r2SCAN+rVV10 with HSE06 band edges run on P21/m ZrSe3(001) on P-4m2 AlInP2(001) [zincblende (100)] finished: valence offset (film less substrate) = -0.22 eV, conduction offset (film less substrate) = -1.46 eV
r2SCAN+rVV10 with HSE06 band edges run on Pmc21 InGaN2(100) [wurtzite (11-20)] on Fd-3m MgAl2O4(100) finished: valence offset (film less substrate) = 2.37 eV, conduction offset (film less substrate) = -3.31 eV